Crystal  Space group  System  Functional  Result
Cu3Sn  P6_3/mmc  scandium substituting for tin, 1 of 6 replaced  PBEsol  mean density of states in a window of roughly ±0.4 eV centred on E_F 0.314 states/eV per atom
Nb5Si3  P63/mcm  Co substituting for Si, 1 in 12  TASK  mean density of states in a window of roughly ±0.4 eV centred on E_F 0.615 states/eV per atom
Hf2NTaTi  P4/mmm  niobium substituting for hafnium, 1 of 12 replaced  HSEsol  mean density of states in a window of roughly ±0.4 eV centred on E_F 0.473 states/eV per atom
AlCo2Si2  P-3m1  manganese substituting for aluminum, 1 of 6 replaced  PBEsol  mean density of states in a window of roughly ±0.4 eV centred on E_F 0.372 states/eV per atom; near-E_F spin polarization 2.75 %; net spin magnetization integrated over the cell 3.618 Bohr magnetons; largest single-site spin moment (m_max) 2.915 Bohr magnetons